First-principles data

compound	symmetry	case	method	result
La$_{3}$AgSiS$_{7}$	P6$_{3}$, no. 173	substitutional fluorine on the sulfur site, site 6c at 0.12 0.59 0.77, in the growth that favours it most	r2SCAN with HSE06 band edges	defect formation energy at the valence band maximum (q = +1) -0.59 eV; defect formation energy at the valence band maximum (q = -1) 4.18 eV
SiTe$_{2}$ (silicon ditelluride)	Ibam, no. 72	(100) facet, Te termination above Si	r2SCAN+rVV10	surface formation energy 0.2 J/m²
K$_{3}$BAs$_{2}$	C2/c, no. 15	(110) facet, As termination above K, from the bulk band edges	HSE06	ionisation energy 3.9 eV
BaBiO(BO3)	Pnma	Ba and Bi on each other's sites, charge: 0	r2SCAN	energy required to interchange two atoms on nearby lattice sites 1.04 eV
MgHg$_{2}$S$_{3}$	Cmc2$_{1}$, no. 36	(010) facet, S termination above MgHg$_{2}$S$_{2}$	r2SCAN+rVV10	surface formation energy 0.5 J/m²
KNbS2	P63/mmc	F on S's site, in the growth that favours it most	r2SCAN with HSE06 band edges	defect formation energy at the valence band maximum (q = +1) 2.02 eV; defect formation energy at the valence band maximum (q = 0) 2.45 eV; defect formation energy at the valence band maximum (q = -1) 3.36 eV; defect formation energy at the valence band maximum (q = -2) 4.70 eV; defect formation energy at the valence band maximum (q = -3) 6.52 eV
ZrMn$_{0.75}$V$_{0.25}$P	Pnma, no. 62	randomly mixed alloy	r2SCAN	formation energy per atom -1.1 eV atom⁻¹
α-germanium	-	phosphorus-phosphorus pair (P$_\text{Ge}$–P$_\text{Ge}$)	HSE06	(+1/+2) CTL above the VBM 0.23 eV; (+1/+2) CTL below the CBM 0.52 eV; (0/+1) CTL above the VBM 0.35 eV; (0/+1) CTL below the CBM 0.39 eV
MnPt$_{8}$	I4/mmm, no. 139	(301) facet, MnPt$_{8}$ termination above MnPt$_{8}$	r2SCAN	magnetic moment within the atomic spheres of the uppermost Mn atoms 4.24 μ_B
PbAs$_{2}$O$_{6}$	P$\bar{3}$1m, no. 162	substitutional tungsten on the arsenic site	HSE06	(0/+1) CTL above the VBM 2.10 eV; (0/+1) CTL below the CBM 1.76 eV; (-1/0) CTL above the VBM 3.67 eV; (-1/0) CTL below the CBM 0.19 eV
AcSI	R$\bar{3}$m, no. 166	-	r2SCAN+rVV10	monolayer EA 3.22 eV; overall nucleus-to-nucleus thickness of the 2D sheet 7.83 angstrom; layer strain upon isolation from the bulk 0.0 %; repeat distance per layer in the bulk 11.05 angstrom; shortest interatomic distance between layers 4.29 angstrom
Ag$_{3}$PO$_{4}$ (trisilver phosphate)	I$\bar{4}$2m, no. 121	(110) facet, half a plane of Ag termination above O, from the bulk band edges	HSE06	ionisation energy 7.2 eV
MoAl$_{3}$	C2/m, no. 12	(51$\bar{2}$) facet, MoAl$_{3}$ termination above MoAl$_{3}$	r2SCAN	tensile surface stress τ averaged over in-plane directions 2.9 N/m
Mn$_{0.25}$Ni$_{0.75}$MoO$_{4}$	P2/c, no. 13	randomly mixed alloy	HSE06	calculated electronic band gap 2.4 eV
AgCuZnSnTe$_{4}$	I$\bar{4}$, no. 82	substitutional nitrogen on the tellurium site	HSE06	(-1/0) CTL above the VBM 0.06 eV; (-1/0) CTL below the CBM 0.38 eV
C14 MoBe2	P63/mmc	(10-10) surface, ending in 2 Be over 2 Be and 2 Be and, on the other side, ending in Mo2Be over Mo2Be	r2SCAN	avg. surface energy γ$_{s}$ 3.25 J/m²; isotropic part of the mean tensile surface stress 2.0 N/m